Computed values

We ran ωB97M-V/C-PCM//B3LYP-D4 on the aqueous-phase scission of the Si-O linkage by H3PO4 in the Si(CH3)3-OH cluster representing a low-κ SiCOH dielectric (with 3 extra water molecules treated explicitly, 1 mol L⁻¹ etchant, direct pathway involving no adduct) (remark: this method missed its lab check; the change with temperature is unreliable; a structure keeps a stray imaginary mode) and found that its base-10 logarithm of the per-bond Eyring rate in s⁻¹ at 80 °C and an etchant concentration of 1 mol L⁻¹ is -3.2 and its base-10 logarithm of the per-bond Eyring rate in s⁻¹ at 160 °C and an etchant concentration of 1 mol L⁻¹ is -1.7.

When Cr(CO)6 adsorbed on amorphous Al2O3 with 7.2 OH per nm² (coverage 0.90 per nm², intact) is calculated with r2SCAN+rVV10 (remark: one small patch, and a learned potential made the glass; the surface is metastable, as it has a lower form; a bond of the surface opens), the slab deformation energy is 0.04 eV, the adsorbate strain energy (distortion/interaction analysis) is 0.03 eV, the E_int between the deformed adsorbate and surface is -0.87 eV and the Ec^nl contribution to E_ads is -0.43 eV.

When the reaction [C2F3O2]* + HfCl4 → Cl* + [C2F3O2]HfCl3 at a full inhibitor layer of CF3COOH (bound by CF3COOH + OH* → C2O2F3* + H2O; 3.4 per nm²), less one molecule per cell, on a-SiO2 (4.1 OH/nm²) (lateral cell area 1.45 nm², under 10 Pa of gas) is calculated with transition-state theory on optB88-vdW//r2SCAN+rVV10 (remark: not checked against measurements; one patch of a glass that a learned potential made; the slab has a lower form; with estimated vibrations), the log10 of the first-order rate constant for reaction of the adsorbed species, in s⁻¹, at 250 °C is 1.3.

We ran HSE06 on r2SCAN geometries on a Zn atom (bonded to 4 O; 2.66 Å from the defect) at interstitial H (charge -1; as H on metal; nearest metals Zn at 1.7 Å, In at 1.9 Å, Zn at 2.7 Å, Ga at 2.9 Å and Zn at 3.4 Å) in a-InGaZnO (In:Ga:Zn = 1:1:2) (remark: such values missed their lab check; a learned potential made the glass; usually not the lowest form at this charge; includes a lasting rearrangement of the glass) and found that its C_Q(⁶⁷Zn) is 27.2 MHz.

We ran CCSD(T)//ωB97X-D3(BJ) on the gas-phase dissociative ionization e⁻ + TiI2 → TiI⁺ + I + 2 e⁻ (remark: not checked against measurements; includes a large, rough spin-orbit shift) and found that its minimum energy thermochemically required for the reaction at 0 K is 10.46 eV.

When an isolated pair of neutral Zr and Os atoms (lowest electronic state found, head-on collision, by centre-of-mass energy) is calculated with scalar-relativistic ωB97M-V (remark: not checked against measurements), the closest-approach distance at 300 eV is 0.942 Å, the closest-approach distance at 1000 eV is 0.711 Å and the closest-approach distance at 3000 eV is 0.522 Å.

We ran ωB97X-D3(BJ) on gaseous Mo(CO)2 (name: dicarbonylmolybdenum) (remark: a ground state's spin is unsure) and found that its Hirshfeld charge q(Mo) is 0.40 e, its Hirshfeld charge q(CO) of each carbonyl ligand is -0.20 e, its Hirshfeld spin population ρ_spin(Mo) is 1.84 and its Hirshfeld spin population on each CO ligand is 0.08.

When the oxygen–carbon complex (O_{N}–C_{Si}) in beta-silicon nitride (charge 0, spin 1/2, on the N site with 3 Si at a mean 1.73 Å, about Cs symmetry, nucleus: Si with 4 N at 1.72 to 1.76 Å, 2.72 Å from the atom with the most spin, mean of 2 alike) is calculated with DD-PBE0 on HSE06 geometries, the Voronoi spin population of the atom is 0.011 electrons.

When the decomposition of chemisorbed or physisorbed CHNH2 to surface-bound CHNH and H on Ni/Si-terminated NiSi(111) is calculated with rev-vdW-DF2, the N–H distance in the transition state, breaking bond is 1.48 Å, the ν_imag of the transition state (magnitude, slab frozen) is 1057 cm^-1, the q_Bader(ads) at the TS is -1.62 e and the ΔZPE‡ (forward) is -0.23 eV.

When cubic Laves phase LuAl2 (Fd-3m) is calculated with PBEsol (remark: not checked against measurements), the SF, summed over both spins is 22.0 Å⁻², the average carrier speed at the Fermi level is 4.96 ×10⁵ m/s and the g(EF), electronic density of states per atom at the Fermi level is 0.642 states/(eV atom).

When a Zn atom (bonded to 4 O; 3.94 Å from the defect) at an O vacancy holding two H (charge +2; as one H on metal and a hydroxyl; the missing O was bonded to 3 In and 1 Zn; nearest metals Zn at 2.1 Å, In at 2.1 Å, In at 2.2 Å, In at 2.7 Å and Zn at 2.8 Å) in amorphous In-Zn oxide (In:Zn = 1:3) is calculated with HSE06 on r2SCAN geometries (remark: such values missed their lab check; a learned potential made the glass), the C_Q(⁶⁷Zn) is -25.3 MHz.

We ran ωB97X-D3(BJ) on the transition state for the gas-phase ligand-exchange reaction Ir(CH2CHCH2)(CO)3 + Si2H6 → IrH(CO)3 + CH2CHCH2SiH2SiH3 (step 2 of 2 on the singlet surface) and found that its Ir-C bond length (bond that breaks during the reaction) is 2.41 Å, its Mayer bond order of the reaction's scissile Ir–C bond is 0.29, its Si-H bond length (bond that breaks during the reaction) is 2.84 Å, its Mayer bond order of the reaction's scissile Si–H bond is 0.02, its Ir–H separation for the bond created by the reaction is 1.62 Å and its bond order (Mayer) of the Ir–H bond formed on going from reactants to products is 0.78.

When a Zn atom (bonded to 4 O; 2.67 Å from the defect) at interstitial H (charge -1; as a hydroxyl; nearest metals In at 2.6 Å, Zn at 2.7 Å, In at 2.7 Å, In at 2.7 Å and In at 2.8 Å) in a-InGaZnO (In:Ga:Zn = 2:1:2) is calculated with LAK on r2SCAN geometries (remark: such values missed their lab check; a learned potential made the glass; it may ionize in a larger cell; metals trap two of the electrons, and in HSE06 such forms are almost never as stable as charge +1; includes a lasting rearrangement of the glass), the C_Q(⁶⁷Zn) is -28.0 MHz.

When interstitial N2 in amorphous In-Zn-O (In:Zn = 1:2) (charge 0, as an N2 molecule, with N bonded to Zn at 2.07 Å, and N bonded to In at 2.62 Å) is calculated with r2SCAN (remark: a learned potential made the glass), the length of the N-N bond is 1.095 Å, the largest harmonic vibrational wavenumber with only the defect atoms free to move is 2365 cm^-1 and the average Bader charge of those N atoms is -0.06 e.

When a shorted capacitor of polar (Pca21) Hf0.5Zr0.5O2 (001) between W(110) electrodes (8 cation planes thick, ordered alloy, bcc W strained to fit the film, abrupt single-domain model, polarization counted from cubic fluorite, with 1/6 O added for each outermost cation at its top interface, polarized away from the top interface) is calculated with TASK on r2SCAN+rVV10 geometries (remark: the same calculation in HSE06 missed its lab check), the electron barrier Φe at the interface with negative bound polarization charge is 1.96 eV, the n-type Schottky barrier with polarisation pointing towards the interface is 2.26 eV, the hole Schottky barrier height with polarization pointing away from the interface is 3.39 eV and the φBp at the interface where P points from the film into the electrode is 3.08 eV.

We ran LAK on hexagonal Tl2Pt3 (P6_3/mmc) (r²SCAN geometry) and found that its specific Sharvin conductance, (0001) plane is 0.0923 ×10¹⁵ S/m², its specific Sharvin conductance, (10-10) plane is 0.107 ×10¹⁵ S/m², its specific Sharvin conductance, (11-20) plane is 0.110 ×10¹⁵ S/m² and its specific Sharvin conductance, (10-11) plane is 0.113 ×10¹⁵ S/m².